Simulation summary

1. SrPt2CuSi2 (P-3m1), point defect Pb_Si, 1 of 8 replaced: GGA-PBEsol (remark: doubtful: it relaxed to a cell whose proportions differ from the given one's by over 8%) substitution energy E_sub 1.5 eV
2. ordered MoAs0.5P0.5 (P-6m2), point defect W_Mo, 1 of 18 replaced: HSE06 (remark: doubtful: it includes the strain energy of another functional's geometry) substitution energy E_sub 0.6 eV
3. Hf5NbN6 (R32), Ti substituting for Hf (site 2 of 2), 1 in 20: HSE06 (remark: doubtful: it includes the strain energy of another functional's geometry) substitution energy E_sub 0.3 eV
4. TaRu2In (P4/mmm), point defect Cd_In, 1 of 8 replaced: r²SCAN+rVV10 substitution energy E_sub 0.2 eV
5. CaRuZn (C2/m), point defect Hf_Ca, 1 of 12 replaced: HSE06 (remark: doubtful: the cell isn't fully relaxed) substitution energy E_sub -0.1 eV
6. TiIr7 (Fm-3m), point defect Au_Ir (next to 10 Ir and 2 Ti), 1 of 28 replaced: HSE06 substitution energy E_sub 1.4 eV
7. ScZr9In2 (P4/mmm), point defect Pb_In, 1 of 4 replaced: HSE06 substitution energy E_sub 0.2 eV
8. D019 Ti3Al, point defect Zn_Ti, 1 of 18 replaced: PET-OMat-S (machine-learned potential) substitution energy E_sub 0.1 eV
9. Y4Zn3Al (Pmmm), point defect Zr_Y (next to 2 Al and 6 Zn), 1 of 16 replaced: GGA-PBEsol substitution energy E_sub 0.4 eV
10. Sc5CoZn4 (P4/mmm), point defect Al_Zn (8-fold site), 1 of 16 replaced: r²SCAN+rVV10 (remark: doubtful: it includes the strain energy of another functional's geometry) substitution energy E_sub -0.2 eV
11. Nb4Rh5As5 (I-4), point defect Sb_As (8-fold site), 1 of 15 replaced: rev-vdW-DF2 (remark: doubtful: it includes the strain energy of another functional's geometry) substitution energy E_sub 0.3 eV
12. BaH2O7Br2 (C2/c), point defect S_O (site 4 of 4), 1 of 14 replaced: MACE-MPA-0 (machine-learned potential) substitution energy E_sub 2.3 eV